PBEsol gives L12 Pt3In (Pm-3m) an elastic stiffness constant C$_{44}$ of 97.48 GPa, a VRH Poisson's ratio of 0.350, a longitudinal wave velocity of the polycrystalline aggregate of 4.260 km s⁻¹, a speed of sound (shear waves, polycrystal) of 2.045 km s⁻¹ and a Θ$_{D}$ (elastic) of 272.1 K. Experimentally, it has a Debye temperature of 272 K (Cu3Au type, calorimetric, extrapolated to 0 K).